PBEsol+DMFT run on TaNb3Co8Ga4 (Pm-3m) finished: calculated band gap = 0.00 eV
DFT-PBEsol run on Ni2AuZn (I-4m2), (100) surface, 7.5 Å film finished: mean distance to the nearest neighbour = 2.513 Å, distance between the film's outermost nuclei = 5.762 Å, shortest distance between two atoms = 2.464 Å
PET-OMat-S (machine-learned potential) run on HfTi2Pt2NiAl3 (Amm2) (remark: doubtful: the cell and its end members may not have kept one structure) finished: energy of mixing from Hf3Pt2NiAl3 and Ti3Pt2NiAl3 in the P-62m structure = 9.209 meV/atom
M06-SX run on Mg2Cd4S3Se3 (P3m1), neutral Se vacancy (next to 3 Cd and 1 Mg), 48-atom cell finished: calculated widest gap near the Fermi level = 1.728 eV, calculated gap between filled and empty levels = 1.728 eV